At the r²SCAN level, Ho2O2Se [P-3m1] shows a modulus of rigidity (G) of 71.3 GPa, an E-modulus of 180 GPa, a Poisson's ratio of 0.26, a density of 8.67 g/cm^3, a bulk modulus (K) of 125 GPa and a universal anisotropy index A^U of 0.09.
At the r²SCAN level, ordered Sr0.5Ca1.5Zn [P4mm] shows a modulus of rigidity (G) of 16.3 GPa, an E-modulus of 39.9 GPa, a Poisson's ratio of 0.23, a density of 2.94 g/cm^3, a bulk modulus (K) of 24.2 GPa and a universal anisotropy index A^U of 0.09.
According to r²SCAN, FeRh3 [I4/mmm] has a modulus of rigidity (G) of 119 GPa, an E-modulus of 307 GPa, a Poisson's ratio of 0.29, a density of 11.2 g/cm^3, a bulk modulus (K) of 242 GPa and a universal anisotropy index A^U of 0.82.
At the r²SCAN level, Cu2Au5Al [Pbam] shows a modulus of rigidity (G) of 31.7 GPa, an E-modulus of 89.0 GPa, a Poisson's ratio of 0.40, a density of 15.1 g/cm^3, a bulk modulus (K) of 152 GPa and a universal anisotropy index A^U of 1.0.